DFT results

LuMg2S3 (lutetium magnesium sulfide) [P-3m1, No. 164] by r2SCAN -> density 4.86 g/cm³, energy above competing phases 86 meV/atom, cohesive energy 4.51 eV/atom, states at Fermi level 0.19 per eV per atom
HfTi2TaN4 (hafnium titanium tantalum nitride) [C2/m, No. 12] by r2SCAN -> density 10.32 g/cm³, energy above competing phases 56 meV/atom, cohesive energy 7.09 eV/atom, states at Fermi level 0.46 per eV per atom
In4Al15BAs20 [P1, No. 1] by r²SCAN+rVV10 -> density 4.26 g/cm³, energy above competing phases 33 meV/atom, cohesive energy 3.86 eV/atom
Mg5SiSb2 [R-3m] by r²SCAN+rVV10 -> density 3.39 g/cm³, energy above competing phases 4 meV/atom, cohesive energy 2.81 eV/atom
Ge3Te2Cl6 [P-3, No. 147] by r²SCAN+rVV10 -> density 3.28 g/cm³, energy above competing phases 64 meV/atom, cohesive energy 3.02 eV/atom, states at Fermi level 0.13 per eV per atom
MgZn2Al2Ge2 [P-3m1] by PBEsol -> density 4.47 g/cm³, energy above competing phases 19 meV/atom, states at Fermi level 0.15 per eV per atom
Rb3KPt3Si12P8 [Pm-3n, No. 223] by r2SCAN -> density 4.54 g/cm³, energy above competing phases 201 meV/atom, cohesive energy 4.10 eV/atom
ZnGeClF3 [P213, No. 198] by HSE06 -> density 2.72 g/cm³, energy above competing phases 41 meV/atom
YTh2H6 [P-62m] by r2SCAN -> density 8.47 g/cm³, energy above competing phases 214 meV/atom, cohesive energy 3.77 eV/atom, states at Fermi level 0.39 per eV per atom
6H-gallium mononitride [P63mc, No. 186] by r2SCAN -> density 6.11 g/cm³, energy above competing phases -641 meV/atom, cohesive energy 4.46 eV/atom; vs measured: GaN (wurtzite, P63mc): density 6.1 g/cm³ (300 K), cohesive energy 4.48 eV per atom
Ru3Rh intermetallic [R-3m, No. 166] by r2SCAN -> density 12.41 g/cm³, cohesive energy 6.00 eV/atom, states at Fermi level 0.99 per eV per atom
CaCu2Au3 intermetallic [P6/mmm, No. 191] by r2SCAN -> density 11.39 g/cm³, cohesive energy 3.69 eV/atom, states at Fermi level 0.382 per eV per atom